Computed values

Compound & Case & Theory & avg. bond length (stretching bonds) [Å] \\
\hline
α-cristobalite SiO2(101) with 4.9 single silanols per nm² & band of the Si-O stretch of OH bonded to Si (mixed with the bend of OH bonded to Si; motion of the slab's own bonds; the higher in wavenumber of 2 such; one mode per cell) at the reacting site before the step O-SiMe3* + ZrCp(NMe2)3 → O-Zr(C5H5)(NMe2)2* + SiMe3(NMe2) (earlier: SiMe3(NMe2) binds at O-H and loses NMe2 as HNMe2), 1.6 nm² cell & rev-vdW-DF2 & 1.645 \\